1. SiO2 (amorphous, 4.1 surface OH per nm²), C atom (bonded to 3 H and N; one of 6 alike) of intact adsorbed Al(NMe2)3, coverage 0.69 × 10¹⁴ cm⁻²: r2SCAN on r2SCAN+rVV10 geometries (remark: one small patch, and a learned potential made the glass; the surface is metastable, as it has a lower form; at best metastable, as a reacted form is lower) ground-state Bader charge of C 0.27 e, Bader charge of C with the core hole (hole charge included) -0.78 e, adsorbate's uptake of Bader electrons in response to core ionisation (overstates the charge transfer) 0.11, spread of the C 1s initial-state shifts across like atoms (highest minus lowest) 0.49 eV
2. Ru(0001) with 1 ML of H in fcc sites, C atom (in C11H24HfN3, which has no bond to the surface; bonded to 3 H and N; 7.1 Å above the adsorbate-free surface's top heavy atom; one of 5 alike) of reacted HfCp(NMe2)3 (turned into C11H24HfN3 (with H from the slab, with no bond to the surface)), coverage 0.99 × 10¹⁴ cm⁻²: r2SCAN on r2SCAN+rVV10 geometries (remark: other products may be lower; the hole is probably overscreened in this small cell; a charge-transfer final state, so the main line may lie higher) Bader charge of C with the core hole (hole charge included) -0.83 e, adsorbate's uptake of Bader electrons in response to core ionisation (overstates the charge transfer) 0.79
3. H-terminated Si(100)-(2×1) (one H per dimer atom), C atom (in C5H9O2; bonded to 2 C and O) of reacted acetylacetone (enol) (turned into C5H9O2 (with H from the slab, on Si)), coverage 0.85 × 10¹⁴ cm⁻²: r2SCAN on r2SCAN+rVV10 geometries (remark: other products may be lower) ground-state Bader charge of C 0.48 e, Bader charge of C with the core hole (hole charge included) -0.60 e, adsorbate's uptake of Bader electrons in response to core ionisation (overstates the charge transfer) 0.12
4. clean m-HfO2(-111), C atom (in C5H7O2; bonded to 3 H and C; one of 2 alike) of reacted acetylacetone (enol) (split into C5H7O2 (on Hf) and H (on O)), coverage 0.76 × 10¹⁴ cm⁻²: r2SCAN on r2SCAN+rVV10 geometries (remark: other products may be lower) ground-state Bader charge of C 0.01 e, Bader charge of C with the core hole (hole charge included) -1.15 e, adsorbate's uptake of Bader electrons in response to core ionisation (overstates the charge transfer) 0.12